Q: What does r2SCAN give for YBi2Cu2O4Se2 in I4/mmm?
A: The absorption of a small sphere in water (400 to 700 nm) is 5.8 μm²/μm³ and the absorption of a small sphere in water (700 to 1350 nm) is 7.7 μm²/μm³.

Task: estimate the r²SCAN+rVV10 result for GeAs (germanium arsenide) in R3m.
Answer: absorption of a small sphere in water (400 to 700 nm) 2.9 μm²/μm³ and absorption of a small sphere in water (700 to 1350 nm) 0.23 μm²/μm³

Q: What does r2SCAN give for Ga2 Li3 Pd4 in P-3m1?
A: The absorption of a small sphere in water (400 to 700 nm) is 28 μm²/μm³ and the absorption of a small sphere in water (700 to 1350 nm) is 3.9 μm²/μm³.

Q: What does r2SCAN give for Cu1 Pt2 Y1 in P4/mmm?
A: The absorption of a small sphere in water (400 to 700 nm) is 12 μm²/μm³ and the absorption of a small sphere in water (700 to 1350 nm) is 2.6 μm²/μm³.